Computed values

crystal & space group & system & method & remark & result \\
\hline
tetragonal TiNi$_{2}$Si$_{3}$ & I4/mmm, No. 139 & - & PBEsol & - & volume 13.2 Å³/atom \\
tetragonal Pd$_{3}$Se & I$\bar{4}$, No. 82 & (100) surface, 12.6 Å thick & PBEsol & - & mean distance to the nearest neighbour 2.479 Å; distance between the film's outermost nuclei 11.91 Å; shortest distance between two atoms 2.377 Å \\
monoclinic WAlO$_{4}$ & C2/m, No. 12 & Rh at the Al position, substituted fraction x = 1/6 & HSE06 & doubtful: it includes the strain energy of another functional's geometry & substitution energy 5.58 eV \\
trigonal BaMg$_{2}$P$_{2}$O$_{8}$ & P$\bar{3}$, No. 147 & (10$\bar{1}$1) surface, 4.0 Å thick & r2SCAN & - & electron affinity 1.76 eV \\